First-principles data

1. cubic BAs, C_As-V_B complex, defect charge -1, point group C3v: PBEsol at r²SCAN's lattice (remark: the ground state's spin is unsure; another spin is lower in r2SCAN) average distance between the defect C and its 3 neighbouring B atoms in a supercell of 64 lattice sites sampled at a single k-point 1.622 angstrom